Calculated properties

crystal	system	method	remark	energy change on going from the separated reactants to the product [eV]
otherwise H-terminated Si(110)	reaction Ge2H6(g) → GeH3* + GeH3* (dissociative adsorption; GeH3 goes to the Si atom and GeH3 to the Ge atom) at two bonded surface atoms (bare Si and bare Ge), 1.25 nm² surface cell	RPBE//r2SCAN+rVV10	not checked against measurements; other bonds change too; the product isn't quite the equation's	0.11